First-principles data

* lead tin iodide (PbSnI₆) in #146, -2.4% [11-20] uniaxial strain, lateral dimensions fixed: rev-vdW-DF2 directionally averaged hole effective mass (harmonic mean) 0.873 m0, strain-induced change in total energy 1.621 meV per atom, uniaxial normal stress (compression negative) -0.526 GPa